compound & symmetry & case & method & remark & result \\
\hline
IrCoGe₂ & P4/mmm, no. 123 & - & vdW-DF2 & - & density of states within about 0.2 eV of the Fermi energy 0.742 states/eV per atom; average v_F 4.154 10⁵ m/s; electron spin polarization in an energy window around E_F -11.02 %; maximum local spin moment 0.376 Bohr magnetons \\
(110) RuIr₃ surface & P4/mmm, no. 123 & 5.7 Å thin film & r2SCAN+SOC & doubtful & density of states within about 0.2 eV of the Fermi energy 1.188 states/eV per atom \\
Fe₃Pt₂ & - & (001)-oriented film, approx. thickness: 9 Å, orientation: {100} (parent cubic basis), substitution: Ru for outermost Fe & r2SCAN & - & density of states within about 0.2 eV of the Fermi energy 0.883 states/eV per atom; electron spin polarization in an energy window around E_F 4.24 %; maximum local spin moment 3.238 Bohr magnetons \\
Ti₂VMoC₄ & R3m, no. 160 & - & HSE06 & - & density of states within about 0.2 eV of the Fermi energy 0.346 states/eV per atom \\
Mg4La2PtAg & Amm2 & (110) surface, 7.8 Å film & HSE06 & - & density of states within about 0.2 eV of the Fermi energy 0.575 states/eV per atom \\
(100) Ti₇Rh surface & Immm, no. 71 & 6.1 Å thin film & PBEsol & - & density of states within about 0.2 eV of the Fermi energy 1.808 states/eV per atom \\
(101) CaSc₄Zn₅ surface & P4/mmm, no. 123 & 13.2 Å thin film & HSE06 & - & density of states within about 0.2 eV of the Fermi energy 0.582 states/eV per atom \\
Ag₅Ga₄ & I4/mmm, no. 139 & - & WC & - & density of states within about 0.2 eV of the Fermi energy 0.300 states/eV per atom \\